Computed values

Formula & Space group & Case & Method & Lowest zone-center optical phonon frequency (negative if imaginary) [cm-1] \\
\hline
Sc2IrCu & Fm-3m & +2.4% biaxial strain in the (110) plane, other dimensions held & DFT (r2SCAN) & 83.87 \\